Calculated properties

- zinc-blende SiGe (F-43m, No. 216), fluorine at an interstitial site, an ordered alloy, charge 0, spin 1/2, about Cs symmetry, nucleus: Ge with 1 F at 2.20 Å and 3 Si at 2.36 Å, with the most spin: DFT-HSE06 (remark: this charge is never the stable one; the isotropic part lacks core polarization) isotropic component of the germanium-73 hyperfine tensor -78.2 MHz, ⁷³Ge dipolar hyperfine constant T (A∥ = a_iso + 2T) -16.3 MHz
- germanium, lattice vacancy, at the measured lattice, charge -1, spin 1/2, about Cs symmetry, nucleus: Ge with 4 Ge at 2.46 to 2.53 Å, 5.75 Å from the atom with the most spin: DFT-HSE06 (remark: probably depends on the cell's size; sensitive to the k-mesh; the isotropic part lacks core polarization) isotropic component of the germanium-73 hyperfine tensor -17.0 MHz, ⁷³Ge dipolar hyperfine constant T (A∥ = a_iso + 2T) -1.99 MHz